[DFT-r2SCAN] VRh2Zn intermetallic (space group Pmmm): d(log moment)/d(log volume) = 1.22, bulk modulus (K) = 215 GPa
[r2SCAN+U] FePdIrO6 (iron palladium iridium oxide) (space group P-31c): d(log moment)/d(log volume) = 0.56, bulk modulus (K) = 186 GPa